DFT results

* Mn5Si3-type Zr₅Si₃, copper at the silicon position, 1/12 substitution: DFT-r2SCAN (remark: doubtful) substitution energy 2.27 eV
* Pd₅CuIn₂ (Pbam): DFT-r2SCAN a 5.551 angstrom, b 10.99 angstrom, c-axis lattice parameter 4.103 angstrom